Q: What does revPBE0 give for cesium lead bromide (Cmcm) (+2% uniaxial strain along [100])?
A: The computed E_gap is 4.32 eV.

Task: estimate the PBEsol+DMFT result for VWMo2Se5Te3 (Pm) (at 3 GPa).
Answer: computed E_gap 0.00 eV

Q: What does revTPSS give for Cu2RhTi (I4/mmm)?
A: The computed E_gap is 0.00 eV.

Task: estimate the HSE06 result for PdCo3Fe (P1) (P1 order).
Answer: computed E_gap 0.00 eV

Q: What does B3PW91 give for GaYBr6 (Fm-3m)?
A: The computed E_gap is 2.29 eV.

Task: estimate the LDA result for Co4RhNb (F-43m) (spins parallel).
Answer: computed E_gap 0.00 eV

Task: estimate the HSE06 result for Na9NTe3 (Pm-3m).
Answer: computed E_gap 1.56 eV

Task: estimate the HSE06 result for Heusler Co2MnSb (Fm-3m).
Answer: computed E_gap 0.00 eV